{"formula": "cesium copper antimonide (Cs2CuSb)", "sg": "Cmme", "xc": "HSEsol", "E_form [eV atom⁻¹]": -0.35}
{"formula": "cerium rhodium phosphide (CeRh2P2)", "sg": "P4/nmm", "xc": "r²SCAN", "E_form [eV atom⁻¹]": -1.23}
{"formula": "thallium mercury tin telluride (Tl2HgSnTe4)", "sg": "I-42m", "xc": "GGA-PBE", "E_form [eV atom⁻¹]": -0.23}
{"formula": "ScAsO4", "sg": "P2/c", "xc": "GGA-PBE", "volume [Å^3/atom]": 10.7}
{"formula": "sodium magnesium chromium oxide (NaMg3CrO5)", "sg": "C2/m", "xc": "r²SCAN+U", "computed minimum direct energy gap [eV]": 3.79}
{"formula": "rubidium uranium selenide (Rb2USe4)", "sg": "I4/mmm", "xc": "r²SCAN+rVV10", "volume [Å^3/atom]": 35.1}
{"formula": "ordered Ba0.5Ca0.5MoO4", "sg": "C2/c", "xc": "HSE", "volume [Å^3/atom]": 18.9}
{"formula": "rubidium nickel palladium fluoride (Rb3NiPd2F9)", "sg": "P-3m1", "xc": "r²SCAN+U", "volume [Å^3/atom]": 15.1}
{"formula": "Al(OH)3", "sg": "R3c", "xc": "r²SCAN", "mass per unit volume [g cm⁻³]": 2.70, "energy relative to competing phases [meV per atom]": 25, "cohesive energy (E_coh) [eV atom⁻¹]": 4.59, "observed": "Al(OH)3 (P21/c): cohesive energy 716.42 kcal/mol (enthalpy of atomisation at 298.15 K); Al(OH)3 (monoclinic, P21/c): density 2.42 g/cm³ (298 K)"}
{"formula": "gadolinium bismuth telluride (GdBiTe3)", "sg": "R3m", "xc": "r²SCAN", "E_form [eV atom⁻¹]": -0.93}
{"formula": "alpha-NiS", "sg": "P63/mmc", "xc": "r²SCAN+rVV10", "computed minimum direct energy gap [eV]": 0.97}
{"formula": "rhombohedral LaCuO3", "case": "double counting: following, kelvin: 600", "xc": "PBEsol+DMFT at 600 K", "DMFT magnetic-ion character of the band-edge states (lesser of the two edge values, 0 if there is no gap or a broad band defines it) [%]": 0.0}